DFT results

Task: estimate the DFT (r2SCAN) result for CrS (P6₃/mmc, No. 194).
Answer: net magnetic moment μ 0.0 μB/atom

Q: What does r2SCAN+U give for Fe₂InO₄ (Cm, No. 8)?
A: The net magnetic moment μ is 0.3 μB/atom.

Q: What does DFT (r2SCAN) give for defect chalcopyrite CdGa₂Te₄?
A: The bulk modulus B is 30 GPa.

Q: What does DFT (r2SCAN) give for Cd₃ZnCr₈S₁₆ (P6₃mc, No. 186)?
A: The net magnetic moment μ is 0.9 μB/atom.

Task: estimate the DFT (r2SCAN) result for SrCaSc₂O₅ (C2/m, No. 12).
Answer: calculated lowest direct bandgap 3.58 eV

Task: estimate the r2SCAN+U+rVV10 result for AgMnSbO4F2 (Immm).
Answer: net magnetic moment μ 0.0 μB/atom

Q: What does r2SCAN+rVV10 give for La2CoTiS5 (Pnnm)?
A: The site magnetic moment (max.) is 1.73 μB and the magnetization is 0.00 T.

Q: What does r2SCAN+rVV10 give for Be₄P₂Te (I4̄m2, No. 119)?
A: The bulk modulus B is 84 GPa.

Task: estimate the r2SCAN+rVV10 result for Sn₂MoO₄ (P2₁/c, No. 14).
Answer: enthalpy of formation -1.7 eV per atom

Q: What does DFT (r2SCAN) give for InAlAs₂ (Pna2₁, No. 33)?
A: The volume is 25 Å³/atom.

Q: What does DFT (r2SCAN) give for Cr₂OsC (R3̄m, No. 166) (NSP calculation)?
A: The volume is 11 Å³/atom.

Task: estimate the r2SCAN+U result for Li5Fe2AlO8 (C2).
Answer: volume 8 Å³/atom